## L12 Pt3Cr in Pm-3m
vdW-DF-cx results
electronic DOS in a window of about ±0.2 eV centered on the Fermi energy: 1.214 states/eV per atom
mean Fermi speed: 2.949 10⁵ m/s
spin polarisation near the Fermi level: 57.54 %
G_Hill: 110.5 GPa
Hill Young's modulus E_H: 291.2 GPa
elastic stiffness constant C11: 372.5 GPa